ZnInNO (Pca21) by PBEsol → heat of formation -0.70 eV per atom
AgAu5In4Sb4 (P-1) by PBEsol → heat of formation -0.13 eV per atom
monoclinic Sb7PS12 (Pm) by PET-OMAD-S (machine-learned potential) (remark: doubtful: it includes the strain energy of another functional's geometry) → heat of formation -0.25 eV per atom
TaMo (Pmmm) by BEEF-vdW (remark: doubtful: it includes the strain energy of another functional's geometry) → heat of formation -0.16 eV per atom